DFT results

Task: estimate the GGA-PBEsol result for Ni3Cd in I4/mmm (spins alternating (100) planes).
Answer: cell volume per atom 12.4 Å3/atom

Task: estimate the GGA-PBEsol result for Pt₃Ni₃Cd₂ in Pmmm.
Answer: cell volume per atom 14.2 Å3/atom

Q: What does r²SCAN give for CrHfF₆ in I4/mmm (no spin)?
A: The cell volume per atom is 15.7 Å3/atom.

Task: estimate the SevenNet-0 (machine-learned potential) result for KLi2InF6 in R-3.
Answer: cell volume per atom 15.6 Å3/atom

Q: What does vdW-DF3-opt1 give for Ti₃Pd₅ in P4/mmm (at 15 GPa)?
A: The cell volume per atom is 14.1 Å3/atom.

Task: estimate the r²SCAN result for TiSi4C5 in R3m.
Answer: cell volume per atom 10.9 Å3/atom

Task: estimate the MS0 result for Cs₃Rb₂AuBiSb in R3m.
Answer: cell volume per atom 45.1 Å3/atom

Q: What does PET-OMAD-S (machine-learned potential) give for CoPSe in P21/c?
A: The cell volume per atom is 14.5 Å3/atom.

Task: estimate the GGA-PBEsol result for ordered HgSe₀.₈Te₀.₂ in R3m (-3% biaxial strain in the (0001) plane).
Answer: cell volume per atom 29.1 Å3/atom

Q: What does sX-LDA give for ordered Mg₀.₂₅Hg₀.₅Zn₀.₂₅Te in I4̄?
A: The cell volume per atom is 32.0 Å3/atom.

Task: estimate the PET-OMAD-S+D3(BJ) (machine-learned potential) result for C₈H₈I₄ in P2₁/c (+3% uniaxial strain along [010]).
Answer: cell volume per atom 13.8 Å3/atom

Task: estimate the CHGNet 0.3.0 (machine-learned potential) result for BaRhO₆I in P312 (at 10 GPa).
Answer: cell volume per atom 14.4 Å3/atom